Computed values

## ordered Ta$_{0.5}$Nb$_{0.5}$WSi$_4$ [Cmm2], Cmm2 order with 50% unlike pairs
PET-OMAD-S (machine-learned potential) results
volume per atom: 13.9 A^3/atom

## PtCu$_2$O$_4$ [I4$_1$/a]
r²SCAN results
volume per atom: 10.7 A^3/atom

## Mo$_3$Al [Fm$\bar{3}$m]
LAK results
volume per atom: 15.9 A^3/atom

## SrAl6ZrO12 [C2], -3% biaxial strain in the (100) plane
GGA-PBE results
volume per atom: 12.0 A^3/atom